Computed values

Formula & Space group & Case & Functional & Remark & Cell volume per atom [Å^3/atom] \\
\hline
cubic Y3PbC & Pm-3m & - & PET-OMAD-S (machine-learned potential) & - & 23 \\
orthorhombic HfZr4 & Immm & -1% isotropic strain within the (010) plane & GGA-PBEsol & - & 22 \\
tetragonal VPdAl2 & P4/mmm & - & vdW-DF2 & - & 15 \\
tetragonal TiMnGa2 & P4/mmm & - & r²SCAN & doubtful & 15 \\
rhombohedral BaAgZnIn & R3m & - & HSE12s & - & 29 \\
Zn2Mn2S3Te & Pm & - & r²SCAN & - & 22 \\
Ni3N & P-6m2 & - & PET-OMat-S (machine-learned potential) & - & 10 \\
triclinic Cu2GaBTeSe3 & P1 & - & HSE & - & 21 \\
cubic La2CuGe & Fm-3m & - & MS2 & - & 25 \\
trigonal Ti3S4Se2 & P3m1 & - & HSE06+D3(BJ) & - & 19 \\
NaIn2GaCl4 & P2/m & - & r²SCAN & - & 28 \\
KAgF2 & P63/mmc & -3% biaxial strain in the (11-20) plane & vdW-DF-cx & - & 16 \\